With DFT (r2SCAN), we obtain for zincblende AlP (F-43m, #216) (temperature: 600 K) a lattice thermal conductivity κL of 44 W/(m·K), an isotopically pure κph of 44 W/(m·K), a lattice thermal conductivity including grain-boundary scattering (100 nm grains) of 22 W/(m·K), a thermal diffusivity of the lattice of 23 mm²/s, a CV per unit volume of 1.91 MJ/(m³ K) and a heat-capacity-weighted anharmonic phonon linewidth as a percentage of frequency of 0.74.